Simulation summary

transition-state theory on optB88-vdW//r2SCAN+rVV10 predicts that the reaction C5H13O3Si* + H* → C5H14O3Si at a full inhibitor layer of trimethoxy(propyl)silane (bound by Si(nPr)(OMe)3 + H* → SiC5H13O2* + CH4O; 2.0 per nm²) on OH-terminated amorphous TiO2 (4.1 OH nm⁻²) (lateral cell area: 1.46 nm²) (remark: r2SCAN+rVV10 missed its lab check on layers' densities and losses; one patch of a glass that a learned potential made; with estimated vibrations) has an Arrhenius parameter Ea for the forward rate constant at 250 °C of 0.69 eV, a log10 of the forward reaction rate constant in s⁻¹, T = 250 °C of 6.6, an Arrhenius-form activation energy for release of the gaseous product from the surface at 250 °C of 1.92 eV and a log10 of the desorption rate constant of the gaseous product in s⁻¹ at 250 °C of 1.7.

transition-state theory on rev-vdW-DF2//r2SCAN+rVV10 predicts that the reaction C5H13O2Si* → C3H7* + C2H6O2Si* at a full inhibitor layer of trimethoxy(propyl)silane (bound by Si(nPr)(OMe)3 → SiC5H13O2* + CH3O*; 1.3 per nm²) on clean C54-TiSi2(001) surface (lateral cell area: 1.57 nm²) (remark: r2SCAN+rVV10 missed its lab check on layers' densities and losses; the slab has a lower form) has an Arrhenius parameter Ea for the forward rate constant at 250 °C of 1.74 eV, a log10 of the forward reaction rate constant in s⁻¹, T = 250 °C of -3.6 and a log10 of the forward rate per site in s⁻¹ at 250 °C, ignoring the reverse reaction of -3.6.

transition-state theory on ωB97M-V//r2SCAN+rVV10 gives the reaction C2H2N3* + H* → triazole at a full inhibitor layer of 1,2,4-triazole (bound by triazole + OH* → C2H2N3* + H2O; 3.4 per nm²) on OH-terminated amorphous SiO2 (4.1 OH nm⁻²) (lateral cell area: 1.45 nm²) (remark: r2SCAN+rVV10 missed its lab check on layers' densities and losses; a lower path may exist; one patch of a glass that a learned potential made; the products lie above the transition state; the slab has a lower form) an Arrhenius parameter Ea for the forward rate constant at 250 °C of 1.08 eV and a log10 of the forward reaction rate constant in s⁻¹, T = 250 °C of 2.2.

transition-state theory on optB88-vdW//r2SCAN+rVV10 predicts that the reaction C4H7O2* + H* → C3H8 + CO2* at a full inhibitor layer of butanoic acid (bound by nPrCOOH + NH2* → C4H7O2* + NH3; 4.3 per nm²) on amorphous Si3N4 with 4.3 NH2 and 4.3 NH per nm² (1.16 nm² cell) (remark: r2SCAN+rVV10 missed its lab check on layers' densities and losses; its edge-sharing tetrahedra may be unusually reactive; one patch of a glass that a learned potential made; the slab has a lower form) has an Arrhenius parameter Ea for the forward rate constant at 250 °C of 3.39 eV, a log10 of the forward reaction rate constant in s⁻¹, T = 250 °C of -19.3, a log10 of the rate constant of the reverse reaction in s⁻¹ at 250 °C of -19.2 and a log10 of the desorption rate constant of the gaseous product in s⁻¹ at 250 °C of 12.1.

transition-state theory on HSE06-D3(BJ)//r2SCAN+rVV10 gives the reaction C6H5O* + H* → phenol at a full inhibitor layer of phenol (bound by phenol + OH* → C6H5O* + H2O; 3.6 per nm²) on OH-terminated amorphous Al2O3 (7.2 OH nm⁻²) (lateral cell area: 1.11 nm²) (remark: r2SCAN+rVV10 missed its lab check on layers' densities and losses; one patch of a glass that a learned potential made; the slab has a lower form) an Arrhenius parameter Ea for the forward rate constant at 250 °C of 0.49 eV, a log10 of the forward reaction rate constant in s⁻¹, T = 250 °C of 7.7, a log10 of the rate constant of the reverse reaction in s⁻¹ at 250 °C of 11.2, an Arrhenius-form activation energy for release of the gaseous product from the surface at 250 °C of 0.80 eV and a log10 of the desorption rate constant of the gaseous product in s⁻¹ at 250 °C of 9.9.

transition-state theory on rev-vdW-DF2//r2SCAN+rVV10 gives the reaction C4H9S* → C4H8 + SH* at a full inhibitor layer of butanethiol (bound by BuSH → C4H9S* + ½ H2; 5.9 per nm²) on bare Mo(110) (1.54 nm² cell) (remark: r2SCAN+rVV10 missed its lab check on layers' densities and losses; a higher saddle may lie on the way; with estimated vibrations) an Arrhenius parameter Ea for the forward rate constant at 250 °C of 1.56 eV, a log10 of the forward reaction rate constant in s⁻¹, T = 250 °C of -1.8 and a log10 of the rate constant of the reverse reaction in s⁻¹ at 250 °C of 8.0.

transition-state theory on r2SCAN+rVV10 gives the reaction C2H5* → C2H4 + H* at a full inhibitor layer of iodoethane (bound by EtI → C2H5* + I*; 1.7 per nm²) on amorphous HfO2 with 6.7 OH per nm² (1.19 nm² cell) (remark: this method missed its lab check on layers' densities and losses; one patch of a glass that a learned potential made) an Arrhenius parameter Ea for the forward rate constant at 250 °C of 1.94 eV, a log10 of the forward pre-exponential factor (in s⁻¹) at 250 °C of 13.1, a log10 of the forward reaction rate constant in s⁻¹, T = 250 °C of -5.7, a log10 of the rate constant of the reverse reaction in s⁻¹ at 250 °C of 2.8, an Arrhenius-form activation energy for release of the gaseous product from the surface at 250 °C of 0.40 eV and a log10(A_des / s⁻¹) for the gaseous product at 250 °C of 15.1.

transition-state theory on r2SCAN+rVV10 predicts that the reaction CHO2* → H* + CO2 at a full inhibitor layer of HCOOH (bound by HCOOH → CHO2* + ½ H2; 6.7 per nm²) on bare Cu(111) (1.48 nm² cell) (remark: this method missed its lab check on layers' densities and losses; a higher saddle may lie on the way; other bonds change too) has an Arrhenius parameter Ea for the forward rate constant at 250 °C of 0.83 eV, a log10 of the forward pre-exponential factor (in s⁻¹) at 250 °C of 13.8, a log10 of the forward reaction rate constant in s⁻¹, T = 250 °C of 5.8 and a log10 of the rate constant of the reverse reaction in s⁻¹ at 250 °C of 5.2.

transition-state theory on r2SCAN+rVV10 gives the reaction C6H11O* + H* → C6H12O at a full inhibitor layer of 3-hexyne (bound by hexyne + H* → C6H11*; 2.8 per nm²) on Cu2O(100) with 5.6 bridging OH per nm² (a model of copper's native oxide) (1.43 nm² cell) (remark: this method missed its lab check on layers' densities and losses) an Arrhenius parameter Ea for the forward rate constant at 250 °C of 1.40 eV, a log10 of the forward pre-exponential factor (in s⁻¹) at 250 °C of 12.2, a log10 of the forward reaction rate constant in s⁻¹, T = 250 °C of -1.3, a log10 of the rate constant of the reverse reaction in s⁻¹ at 250 °C of 12.6, an Arrhenius-form activation energy for release of the gaseous product from the surface at 250 °C of 1.43 eV and a log10(A_des / s⁻¹) for the gaseous product at 250 °C of 19.2.

transition-state theory on r2SCAN+rVV10 gives the reaction C3H9OSi* + H* → C3H10OSi at a full inhibitor layer of (dimethylamino)trimethylsilane (bound by SiMe3(NMe2) + H* → SiC3H9* + C2H7N; 3.0 per nm²) on m-ZrO2(-111) hydroxylated with 4.5 bridging OH nm⁻² (lateral cell area: 1.33 nm²) (remark: this method missed its lab check on layers' densities and losses) an Arrhenius parameter Ea for the forward rate constant at 250 °C of 0.50 eV, a log10 of the forward pre-exponential factor (in s⁻¹) at 250 °C of 12.2, a log10 of the forward reaction rate constant in s⁻¹, T = 250 °C of 7.3, an Arrhenius-form activation energy for release of the gaseous product from the surface at 250 °C of 1.34 eV, a log10(A_des / s⁻¹) for the gaseous product at 250 °C of 19.1 and a log10 of the desorption rate constant of the gaseous product in s⁻¹ at 250 °C of 6.2.

transition-state theory on rev-vdW-DF2//r2SCAN+rVV10 predicts that the reaction C4H7O* → C3H7* + CO* at a full inhibitor layer of butanoic acid (bound by nPrCOOH → C4H7O* + O* + ½ H2; 4.0 per nm²) on clean W(110) (lateral cell area: 1.48 nm²) (remark: r2SCAN+rVV10 missed its lab check on layers' densities and losses) has an Arrhenius parameter Ea for the forward rate constant at 250 °C of 1.73 eV, a log10 of the forward reaction rate constant in s⁻¹, T = 250 °C of -3.5 and a log10 of the forward rate per site in s⁻¹ at 250 °C, ignoring the reverse reaction of -3.5.

transition-state theory on r2SCAN+rVV10 predicts that the reaction C2H5O* → C2H4O + H* at a full inhibitor layer of ethanol (bound by EtOH + OH* → C2H5O* + H2O; 3.4 per nm²) on amorphous MoO3 with 4.1 × 10¹⁴ OH/cm² (model of Mo native oxide) (lateral cell area: 1.46 nm²) (remark: this method missed its lab check on layers' densities and losses; an upper limit; from a constrained structure, not a true saddle; one patch of a glass that a learned potential made; with estimated vibrations) has an Arrhenius parameter Ea for the forward rate constant at 250 °C of 1.17 eV, a log10 of the forward pre-exponential factor (in s⁻¹) at 250 °C of 13.5 and a log10 of the forward reaction rate constant in s⁻¹, T = 250 °C of 2.2.

transition-state theory on optB88-vdW//r2SCAN+rVV10 predicts that the reaction C2H5O* → C2H4O + H* at a full inhibitor layer of ethanol (bound by EtOH → C2H5O* + ½ H2; 4.2 per nm²) on clean Pt(111) (lateral cell area: 1.67 nm²) (remark: r2SCAN+rVV10 missed its lab check on layers' densities and losses; other bonds change too) has an Arrhenius parameter Ea for the forward rate constant at 250 °C of 0.79 eV, a log10 of the forward reaction rate constant in s⁻¹, T = 250 °C of 5.9, a log10 of the rate constant of the reverse reaction in s⁻¹ at 250 °C of 10.7, an Arrhenius-form activation energy for release of the gaseous product from the surface at 250 °C of 0.72 eV and a log10 of the desorption rate constant of the gaseous product in s⁻¹ at 250 °C of 9.4.

transition-state theory on optB88-vdW//r2SCAN+rVV10 predicts that the reaction C2H3O2* + H* → AcOH at a full inhibitor layer of acetic acid (bound by AcOH + OH* → C2H3O2* + H2O; 3.4 per nm²) on a-WO3 surface (4.1 OH nm⁻²) representing the native oxide of tungsten (lateral cell area: 1.46 nm²) (remark: r2SCAN+rVV10 missed its lab check on layers' densities and losses; a higher saddle may lie on the way; one patch of a glass that a learned potential made) has an Arrhenius parameter Ea for the forward rate constant at 250 °C of 0.73 eV, a log10 of the forward reaction rate constant in s⁻¹, T = 250 °C of 5.5 and a log10 of the rate constant of the reverse reaction in s⁻¹ at 250 °C of 12.5.

transition-state theory on rev-vdW-DF2//r2SCAN+rVV10 gives the reaction C2H3O2* → CH3* + CO2 at a full inhibitor layer of acetic acid (bound by AcOH → C2H3O2* + ½ H2; 7.6 per nm²) on clean Ru(0001) (lateral cell area: 1.57 nm²) (remark: r2SCAN+rVV10 missed its lab check on layers' densities and losses; other bonds change too; with estimated vibrations) an Arrhenius parameter Ea for the forward rate constant at 250 °C of 2.99 eV, a log10 of the forward reaction rate constant in s⁻¹, T = 250 °C of -15.8 and a log10 of the rate constant of the reverse reaction in s⁻¹ at 250 °C of 11.9.

transition-state theory on r2SCAN+rVV10 gives the reaction C2H3O2* → C2H3O* + O* at a full inhibitor layer of acetic acid (bound by AcOH → C2H3O2* + ½ H2; 6.8 per nm²) on clean Co(0001) (lateral cell area: 1.47 nm²) (remark: this method missed its lab check on layers' densities and losses; other bonds change too) an Arrhenius parameter Ea for the forward rate constant at 250 °C of 1.22 eV, a log10 of the forward pre-exponential factor (in s⁻¹) at 250 °C of 13.2, a log10 of the forward reaction rate constant in s⁻¹, T = 250 °C of 1.5 and a log10 of the forward rate per site in s⁻¹ at 250 °C, ignoring the reverse reaction of 1.5.

transition-state theory on r2SCAN+rVV10 gives the reaction C3H9OSi* + H* → C3H10OSi at a full inhibitor layer of (dimethylamino)trimethylsilane (bound by SiMe3(NMe2) + H* → SiC3H9* + C2H7N; 2.5 per nm²) on amorphous Si2N2O (1.7 NH2/nm², 3.4 OH/nm², 3.4 NH/nm²) (lateral cell area: 1.18 nm²) (remark: this method missed its lab check on layers' densities and losses; an upper limit; from a constrained structure, not a true saddle; its edge-sharing tetrahedra may be unusually reactive; one patch of a glass that a learned potential made; the slab has a lower form; with estimated vibrations) an Arrhenius parameter Ea for the forward rate constant at 250 °C of 3.74 eV, a log10 of the forward pre-exponential factor (in s⁻¹) at 250 °C of 13.5 and a log10 of the forward reaction rate constant in s⁻¹, T = 250 °C of -22.6.